DFT results

LDA gives ScAlP2 in P3m1 an electron effective mass m* of 0.84 mₑ.

PBE gives Pb2ZrSnO6 in P4mm (-3.6% uniaxial strain along [001]) an electron effective mass m* of 0.32 mₑ.

PBE predicts that a two-dimensional (2D) nanosheet of ordered Zr₀.₅Ti₀.₅SnS₄ (in-plane strain: +4%, biaxial) has an electron effective mass m* of 0.58 mₑ.

rev-vdW-DF2 gives orthorhombic GeHf₃O₈ in Cmmm, #65 an electron effective mass m* of 0.55 mₑ.

PBE gives a two-dimensional (2D) nanosheet of ordered InSe₀.₇₅S₀.₂₅ (in-plane strain: +0.8%, biaxial) an electron effective mass m* of 0.19 mₑ.

r2SCAN+rVV10 predicts that rhombohedral AlGaMg₃O₆ in R3m, #160 (uniaxial ε_[0001] = +1.5%, ε_⊥ = 0) has an electron effective mass m* of 0.36 mₑ.

PBE predicts that monoclinic Al₁₂As₉SbP₂ in Pm, #6 (-1.2% equibiaxial strain in (010)) has an electron effective mass m* of 0.32 mₑ.

SCAN gives trigonal ZnHgCdTe₃ in P3m1, #156 an electron effective mass m* of 0.03 mₑ.

TPSS gives monoclinic SnCdSi₂O₆ in C2/c, #15 an electron effective mass m* of 1.74 mₑ.

non-SCC DFTB+LJ (tight binding) predicts that a sheet of MoS2 (+2.4% biaxial strain in its plane) has an electron effective mass m* of 0.57 mₑ.

PBE gives monoclinic MnCdS₂ in Cm, #8 (uniaxial strain ε = +1.2% along [100]) an electron effective mass m* of 0.24 mₑ.

LDA gives tetragonal LiOH in P4/nmm, #129 (-2% equibiaxial strain in (001)) an electron effective mass m* of 0.69 mₑ.

PBEsol predicts that alpha-Al2O3 in R-3c has an electron effective mass m* of 0.37 mₑ.

PBEsol gives tetragonal Sn₂Sr₃O₇ in I4/mmm, #139 an electron effective mass m* of 0.32 mₑ.

PBEsol gives Ti2Ni2AlSb in R3m an electron effective mass m* of 0.84 mₑ.

revPBE predicts that zincblende ZnS (+1.2% equibiaxial strain in (001)) has an electron effective mass m* of 0.18 mₑ. Measurements on unstrained ZnS (zincblende, F-43m) find an electron mass of 0.34 m_e (average mass at zone centre).

r2SCAN+rVV10 gives monoclinic MoSeS in C2/m, #12 (-1% equibiaxial strain in (100)) (remark: doubtful) an electron effective mass m* of 0.56 mₑ.

GLLB-SC predicts that pyrite-type RuS₂ in Pa-3, #205 (pressure: 3 GPa) has an electron effective mass m* of 0.42 mₑ.

SCAN predicts that In3AlB2N6 in Cm (at 2.5 GPa) has an electron effective mass m* of 0.23 mₑ.

PBE gives monoclinic Mg₃PbSe₂Te₂ in Pm, #6 an electron effective mass m* of 0.66 mₑ.

LDA gives monoclinic Zn₂MgO₃ in Cm, #8 (-1% equibiaxial strain in (001)) an electron effective mass m* of 0.22 mₑ.

r2SCAN gives tetragonal InLuLi₂O₄ in I-4m2, #119 an electron effective mass m* of 0.39 mₑ.

PBE+D3(BJ) gives monoclinic ordered MoS₀.₂₅Se₁.₂₅Te₀.₅ in Pm, #6 (remark: doubtful) an electron effective mass m* of 0.55 mₑ.

LAK gives rhombohedral ordered MgS₀.₈Se₀.₂ in R3m, #160 an electron effective mass m* of 0.28 mₑ.